Computed values

lanthanum yttrium selenide La₅YSe₆ in C2/m, no. 12 by r2SCAN+rVV10 => ε″ (interband, 0.5 eV) 14, ε″ (interband, 0.75 eV) 5.3, ε″ (interband, 1 eV) 2.8, ε″ (interband, 1.25 eV) 2.2, ε″ (interband, 1.5 eV) 2.3, ε″ (interband, 2 eV) 2.4
Mg2CuZn in Cmcm by r²SCAN => resistivity × MFP, worst axis 23.8 ×10⁻¹⁶ Ω m²
C₂₆H₂₈Cl₂N₄O₂RuS₂ in C2, no. 5 by r2SCAN + spin-orbit coupling => magnitude of the valence-band spin splitting 12 meV, CB spin splitting 0.00 meV
niobium vanadium antimonide Nb₃V₃Sb₂ in R32, no. 155 by r²SCAN => bulk modulus K 180 GPa
CaRu4Ge6 in I-42m by r²SCAN => first-neighbor distance r(Ru–Ge) 2.37 Å, first-neighbor distance r(Ca–Ru) 3.13 Å
Y₃Mg₃IrPd₂ intermetallic in P6̄2m, no. 189 by r²SCAN => ħω_p (intraband, unscreened) 3.11 eV, minimum Drude plasma frequency over polarization directions 2.63 eV, lowest bulk plasmon energy 11.46 eV, plasmonic FOM (−Re ε/Im ε) at 633 nm 0.62, solar absorptance of an opaque sample 39 %, daylight transmission at 10 nm thickness 38 %
Pd2InAl in P4/mmm by r²SCAN => enthalpy of formation -0.73 eV per atom
Y₂CBr₂ in R3̄m, no. 166 by r²SCAN => r²SCAN energy gap without spin-orbit interaction 1.16 eV
ScAg₂Au₈ intermetallic in C2/m, no. 12 by r²SCAN => ε″ (interband, 3 eV) 10, ε″ (interband, 5 eV) 5.4
La₂Pd₉Al₁₆ intermetallic in Immm, no. 71 by r²SCAN => real part of the dielectric function at 633 nm -4.3, absorptive part ε_2 of the complex permittivity for 633 nm light 17
LaPt₂Al intermetallic in P6₃/mmc, no. 194 by r²SCAN => absorption cross section per unit volume of a small sphere in water from 400 to 700 nm 18 μm²/μm³, absorption cross section per unit volume of a small sphere in water from 700 to 1350 nm 6.6 μm²/μm³
Tl₂Ga₂Sb₂O₇ in P3̄m1, no. 164 by HSE => computed E_g^dir 3.99 eV, computed band-gap energy (incl. SOC) 3.86 eV, computed lowest direct bandgap including spin-orbit interaction 3.93 eV
MgZrPt₂ intermetallic in Fm3̄m, no. 225 by r²SCAN => ε″ (interband, 0.5 eV) 92, ε″ (interband, 0.75 eV) 38, ε″ (interband, 1 eV) 12, ε″ (interband, 1.25 eV) 6.8, ε″ (interband, 1.5 eV) 5.2, ε″ (interband, 2 eV) 5.7
La₂AgAu₄Ga₃ intermetallic in P4̄m2, no. 115 by r²SCAN => reflectivity at 450 nm 43 %, reflectivity at 550 nm 59 %, reflectivity at 633 nm 62 %, reflectivity at 650 nm 64 %
C7H6N2O3 in P21/c by HSE => computed band-gap energy 2.91 eV
quadruple perovskite EuCu₃Mn₄O₁₂, Eu-151 Moessbauer spectrometry by r²SCAN => Eu isomer shift δ (vs. EuF₃) -2.6 mm/s